DFT results

amorphous Al2O3 with 7.2 OH per nm², reaction C10H23Si* + H2 → C10H24Si + H* at a full inhibitor layer of (dimethylamino)dimethyl(octyl)silane (bound by SiMe2(nOct)(NMe2) + H* → SiC10H23* + C2H7N; 2.7 per nm²), 1.11 nm² cell, gas at 10 Pa / transition-state theory on ωB97M-V//r2SCAN+rVV10 (remark: r2SCAN+rVV10 missed its lab check on layers' densities and losses; a lower path may exist; crowded by its periodic images; includes a surface proton's move; one patch of a glass that a learned potential made; other bonds change too; the loss may only thin the layer; the slab has a lower form; with estimated vibrations) / log10(r_net / s⁻¹) per site at 150 °C, competing reactions neglected -26.2 / log10(r_net / s⁻¹) per site at 250 °C, competing reactions neglected -20.8 / log10(r_net / s⁻¹) per site at 350 °C, competing reactions neglected -17.0 / log10(r_net / s⁻¹) per site at 450 °C, competing reactions neglected -14.4
clean Mo(110), reaction MoO2Cl2 → MoOCl2* + O* at a full inhibitor layer of 1-octanethiol (bound by OctSH → C8H17S* + ½ H2; 5.9 per nm²), less one molecule per cell,, cell footprint 1.54 nm² / r2SCAN+rVV10 (remark: the inhibitors move aside, over an unknown barrier; the reference layer relaxed to a lower form) / Bader partial charge on the reacting O atom in the transition-state structure -1.13 e
disordered RuO2 layer on Ru(0001), with 3.8 OH per nm² (a model of ruthenium's native oxide), tricarbonyl(trimethylenemethane)ruthenium adsorbed on a full inhibitor layer of acetylacetone (enol) (bound by Hacac + OH* → C5H7O2* + H2O; 2.5 per nm²), 1.57 nm² cell / transition-state theory on r2SCAN+rVV10 (remark: not checked against measurements; one patch of a glass that a learned potential made; with estimated vibrations) / Arrhenius activation energy of molecular desorption at 250 °C 0.87 eV / log10 of the attempt frequency for molecular desorption in s⁻¹ at 250 °C 17.6 / log10 of the first-order rate constant for molecular desorption in s⁻¹ at 150 °C 7.1 / log10 of the first-order rate constant for molecular desorption in s⁻¹ at 250 °C 9.2 / log10 of the first-order rate constant for molecular desorption in s⁻¹ at 350 °C 10.5
bare TiN(100), tricarbonyl(trimethylenemethane)ruthenium adsorbed on a full inhibitor layer of diethyl disulfide (bound by Et2S2 → 2 C2H5S*; 2.8 per nm²), 1.78 nm² cell / optB88-vdW//r2SCAN+rVV10 (remark: not checked against measurements; its electronic state is in doubt) / energy of molecular adsorption, with negative values meaning bound -0.61 eV
clean W(110), reaction MoCl5 → MoCl5* (between the inhibitors) at a full inhibitor layer of C6H6 (bound by C6H6 → C6H5* + ½ H2; 2.7 per nm²), at a gas pressure of 10 Pa, in a 1.48 nm² simulation cell / transition-state theory on optB88-vdW//r2SCAN+rVV10 (remark: not checked against measurements; each molecule is taken to wait as the bound ion; from a constrained structure, not a true saddle; the adsorbed precursor is ionized, so this holds only at about one per cell; the inhibitors move aside, over an unknown barrier; the product can fall back, so it assumes a further step that takes 1 s; the top may be a constrained point on the way into the layer; the top may be too high; with estimated vibrations) / log10(r_net / s⁻¹) per site at 250 °C, competing reactions neglected -4.9 / log10(r_net / s⁻¹) per site at 400 °C, competing reactions neglected -2.5
amorphous SiO₂ with 4.1 OH per 100 Å² of surface, tricarbonyl(trimethylenemethane)ruthenium adsorbed on a full inhibitor layer of (dimethylamino)dimethyl(octyl)silane (bound by SiMe2(nOct)(NMe2) + H* → SiC10H23* + C2H7N; 2.8 per nm²), less one molecule per cell,, cell footprint 1.45 nm² / r2SCAN+rVV10 (remark: not checked against measurements; one patch of a glass that a learned potential made; the reference layer relaxed to a lower form; the slab has a lower form) / energy of molecular adsorption, with negative values meaning bound -0.71 eV
Ru(0001) with 1 ML of H in fcc hollow sites, reaction Ru(dmbd)(CO)3 → Ru(dmbd)(CO)2* + CO* (Ru(dmbd)(CO)3 = tricarbonyl(2,3-dimethylbutadiene)ruthenium), at a gas pressure of 10 Pa, in a 1.01 nm² simulation cell / transition-state theory on rev-vdW-DF2//r2SCAN+rVV10 (remark: this method missed its lab check on sticking probabilities; another reaction may be faster; the saddle may be that of another motion; with estimated vibrations) / lg(k/s⁻¹) for the reaction starting from the adsorbed state, 250 °C 4.7
wurtzite CoO(0001) with 5.7 bridging OH per nm² (a model of cobalt's native oxide), reaction Mo(C6H6)2 → Mo(C6H6)* + C6H6, 1.40 nm² cell, gas at 10 Pa / transition-state theory on optB88-vdW//r2SCAN+rVV10 (remark: r2SCAN+rVV10 missed its lab check on sticking probabilities; a lower path may exist; a structure isn't fully relaxed; this method nearly closes the oxide's gap) / log10(r_net / s⁻¹) per site at 150 °C, competing reactions neglected 0.6 / log10(r_net / s⁻¹) per site at 250 °C, competing reactions neglected 0.5 / log10(r_net / s⁻¹) per site at 350 °C, competing reactions neglected 0.5 / log10(r_net / s⁻¹) per site at 450 °C, competing reactions neglected 0.5
clean Cu(111), reaction Ru(tmm)(CO)3 → Ru(tmm)(CO)2* + CO* (Ru(tmm)(CO)3 = tricarbonyl(trimethylenemethane)ruthenium) at a full inhibitor layer of 1-hexene (bound by BuCHCH2 → C6H11* + ½ H2; 2.7 per nm²), less one molecule per cell,, cell footprint 1.48 nm² / r2SCAN+rVV10 (remark: not checked against measurements; an unconfirmed saddle; the inhibitors move aside, over an unknown barrier) / E_TS relative to the separated reactants -0.55 eV / activation barrier from the adsorbed state 0.53 eV / ΔE_TS, inhibited minus uninhibited surface, each at its best site 0.07 eV
amorphous HfO₂ with 6.7 OH per 100 Å² of surface, reaction O-H* + ZnEt2 → O-ZnEt* + C2H6 (ZnEt2 = diethylzinc), cell footprint 1.19 nm² / ωB97M-V//r2SCAN+rVV10 (remark: r2SCAN+rVV10 missed its lab check on barriers; one patch of a glass that a learned potential made) / activation barrier from the adsorbed state 0.83 eV / E_TS relative to the separated reactants -0.27 eV
hydrogen-terminated silicon (110) surface with one H atom on each topmost Si, reaction Si-H* + Ru(dmbd)(CO)3 → Si-Ru(CO)3(dmbd·H)* (Ru(dmbd)(CO)3 = tricarbonyl(2,3-dimethylbutadiene)ruthenium), cell footprint 1.25 nm² / ωB97M-V//r2SCAN+rVV10 (remark: r2SCAN+rVV10 missed its lab check on barriers) / activation barrier from the adsorbed state 1.58 eV / E_TS relative to the separated reactants 1.03 eV
hydroxylated monoclinic ZrO2(-111), with 4.5 bridging OH per nm², reaction [C4H10O3P]H* + Hf(NMe2)4 → [C4H10O3P]Hf(NMe2)3* + HNMe2 (Hf(NMe2)4 = tetrakis(dimethylamido)hafnium) at a full inhibitor layer of butylphosphonic acid (bound by BuPO3H2 + OH* → PC4H10O3* + H2O; 4.5 per nm²), less one molecule per cell,, 1.33 nm² cell, gas at 10 Pa / transition-state theory on ωB97M-V//r2SCAN+rVV10 (remark: not checked against measurements; the reference layer relaxed to a lower form; the top may be a constrained point on the way into the layer; with estimated vibrations) / E_a(from adsorbed state, 250 °C) in the Arrhenius rate law 0.09 eV / lg(k/s⁻¹) for the reaction starting from the adsorbed state, 250 °C 10.2 / log10 γ (γ = reaction probability per collision) at 250 °C -1.2